Computed values

[PET-OMat-S (machine-learned potential)] Pt3Fe3Cu2 in Cmmm: lowest zone-center optical phonon frequency (negative if imaginary) = 79.43 cm⁻¹
[DFT-LDA] CoPd2 in I4/mmm, #139: density of states within about 0.2 eV of the Fermi energy = 1.012 states/eV per atom, average Fermi velocity = 3.669 10⁵ m/s, spin polarisation of the electronic states near the Fermi level = -66.86 %, maximum local spin moment = 2.069 μB
[GGA-PBEsol] Ta7Co in Pm-3, #200, (001) in-plane biaxial strain of -0.75%: density of states within about 0.2 eV of the Fermi energy = 0.993 states/eV per atom, strain energy per atom = 2.327 meV atom⁻¹, mean in-plane stress (negative in compression) = -2.908 GPa
[HISS] Cu2SnTe3 in Imm2, #44, +1.5% equibiaxial strain in (010), other strain components zero: strain energy per atom = 4.712 meV atom⁻¹, mean in-plane stress (negative in compression) = 1.688 GPa
[r²SCAN+D3(BJ)] Hf2NbS5Te in Cm, -0.5% uniaxial strain along [100]: calculated energy gap = 0.0 eV
[mBEEF] Cu2CrSe4 in C2, #5: density of states within about 0.4 eV of the Fermi energy = 0.504 states/eV per atom, spin polarisation of the electronic states near the Fermi level = 49.07 %, maximum local spin moment = 1.401 μB
[GW (G0W0 from r²SCAN)] Sr4N2HCl in R-3m: calculated energy gap = 2.9 eV
[GGA-PBEsol] CuFeS2 in I-4, #82, +1.5% uniaxial strain parallel to [001]: density of states within about 0.2 eV of the Fermi energy = 0.328 states/eV per atom, strain energy per atom = 0.481 meV atom⁻¹, longitudinal stress in uniaxial tension (+) or compression (−) = 0.719 GPa